Calculated properties

Formula	Space group	System	Theory	Remark	(+1/0) transition level above the bulk valence band maximum for the defect in bulk material [eV]	(0/-1) transition level above the bulk valence band maximum for the defect in bulk material [eV]
Si	Fd-3m	N substituting for Si at the 30° Shockley partial, Burgers vector 1/6⟨112⟩, line along ⟨110⟩, glide plane (111), core structure: glide set, with its core atoms paired along the line, one defect per 15.4 Å of line	r2SCAN meta-GGA	not checked against measurements	0.14	0.68